Calculated properties

orthorhombic Ti2NbSn (No. 40) by r2SCAN -> net magnetic moment μ 0.40 μ_B/atom
tetragonal Mg2Rh9Ir (No. 123) by r2SCAN -> mean Bader effective charge Q_B of Mg 1.62 e, mean Bader effective charge Q_B of Rh -0.35 e, mean Bader effective charge Q_B of Ir -0.10 e